Calculated properties

Q: What does r²SCAN give for Ga₄InAs₅ (I-4m2, no. 119)?
A: The harmonic mean of the directional hole effective masses is 0.099 m₀.

Task: estimate the GGA-PBEsol result for Ca3SnF2 (Cmcm) (remark: doubtful).
Answer: harmonic mean of the directional hole effective masses 0.972 m₀

Task: estimate the GGA-PBEsol result for Li2PbGeTe4 (I-42m) (remark: doubtful: the gap is so narrow that the bands may be inverted).
Answer: harmonic mean of the directional hole effective masses 0.361 m₀

Q: What does vdW-DF-cx give for ScInAl₂N₄ (P-4m2, no. 115)?
A: The harmonic mean of the directional hole effective masses is 1.039 m₀.

Task: estimate the r²SCAN result for TaNbN2 (Pmm2) (remark: doubtful).
Answer: harmonic mean of the directional hole effective masses 0.193 m₀

Q: What does r²SCAN give for Be₂SeTe (I-42d, no. 122)?
A: The harmonic mean of the directional hole effective masses is 0.423 m₀.

Task: estimate the r²SCAN result for HfPtSi (F-43m, no. 216).
Answer: harmonic mean of the directional hole effective masses 0.401 m₀

Q: What does r²SCAN give for InGa₃Al₄P₈ (R3m, no. 160)?
A: The harmonic mean of the directional hole effective masses is 0.404 m₀.

Q: What does SCAN+rVV10 give for SrGe₂Br₃Cl₃ (Cm, no. 8)?
A: The harmonic mean of the directional hole effective masses is 1.237 m₀.

Q: What does GGA-PBEsol give for tetragonal LiYO₂ (remark: doubtful)?
A: The harmonic mean of the directional hole effective masses is 0.913 m₀.

Task: estimate the MS-PBEl result for Sr₃CaS₃O (Amm2, no. 38).
Answer: harmonic mean of the directional hole effective masses 0.931 m₀ and mixing energy relative to Sr₃CaO₄ and Sr₃CaS₄ in the Cmmm structure 106.2 meV per atom

Q: What does r²SCAN give for MgGa₂Te₄ (I-4, no. 82)?
A: The harmonic mean of the directional hole effective masses is 0.344 m₀.